[DFT (PBEsol)] VCr2CoRh4 intermetallic [I4/mmm], under 3 GPa pressure (remark: doubtful): change in volume = -1.171 %
[PET-OMat-S (machine-learned potential)] Sn2C13Si [P3m1]: shear modulus (Hill average) = 81.84 GPa, Young's modulus (Hill average) = 202.3 GPa, elastic constant C11 = 462.7 GPa, elastic constant C12 = 111.3 GPa, elastic constant C13 = 25.48 GPa, elastic constant C33 = 133.5 GPa
[DFT (r2SCAN)] lithium silver niobium selenide (LiAg2NbSe4) [P-42m]: elastic constant C33 = 28.14 GPa, elastic constant C44 = 3.92 GPa, Poisson's ratio (Hill average) = 0.289
[DFT (PBEsol)] Fe5Ir intermetallic [Cmmm], under 7.5 GPa pressure: calculated band gap = 0.00 eV
[HSE12s] TaTiNbW4Cr [R-3m], ordering with R-3m symmetry, 0% of pairs unlike: density of states within about 0.4 eV of the Fermi level = 0.673 states/eV per atom
[rVV10] C18H12Br4 [P-1], at 4 GPa: volume = 10.4 Å³ per atom
[DFT (r2SCAN)] palladium gold antimonide (PdAuSb2) [P-3m1], under 4 GPa pressure: change in volume = -3.527 %
[hybrid DFT (HSE06)] Ni3GeTe2 [P6_3/mmc]: calculated band gap = 0.00 eV